Simulation summary

Q: What does PET-OMAD-S (machine-learned potential) give for Ca2Fe2Pb2C (C2/m)?
A: The volume is 19.6 A^3/atom.